Computed values

When La3FeO6 (P3m1) (on the lattice of La3LuO6) is calculated with PBE, the maximum local spin moment is 3.875 μ_B.
We ran PBE on trigonal intermetallic TiTa2Co3 (P-3) and found that its maximum local spin moment is 0.840 μ_B.
When tetragonal cobalt zirconium oxide (Co2ZrO4) (P4_1) is calculated with r²SCAN, the maximum local spin moment is 2.640 μ_B.
When monoclinic calcium lanthanum vanadium oxide (Ca3LaVO6) (C2/c) is calculated with r²SCAN, the maximum local spin moment is 1.770 μ_B.